DFT results

* Ga2TeSe (R3m), +2% biaxial strain in the (0001) plane, other dimensions held: SevenNet-0+D3(BJ) (machine-learned potential) elastic strain energy 5.507 meV atom⁻¹, average in-plane normal stress (+ tensile, − compressive) 1.564 GPa
* rhombohedral ordered Ga0.2Al0.8As (R3m), +2.4% uniaxial strain along [0001], other dimensions held: DFT (LDA) elastic strain energy 5.823 meV atom⁻¹, applied uniaxial stress (σ > 0 for tension) 3.418 GPa